DFT results

* (0001) In6MoO12 surface (space group R-3), against: water: band alignment in DD-RSH-CAM (as a correction to r²SCAN) margin for making hydrogen at pH 7 by DD-RSH-CAM -0.05 eV, margin for making oxygen at pH 7 by DD-RSH-CAM 3.34 eV, limiting margin for splitting neutral water by DD-RSH-CAM -0.05 eV
* (101) Ca3Ga2N4 surface (space group C2/c), against: water: band alignment in DD-RSH-CAM (as a correction to r²SCAN+rVV10) margin for making hydrogen at pH 7 by DD-RSH-CAM 3.84 eV, margin for making oxygen at pH 7 by DD-RSH-CAM -1.48 eV, limiting margin for splitting neutral water by DD-RSH-CAM -1.48 eV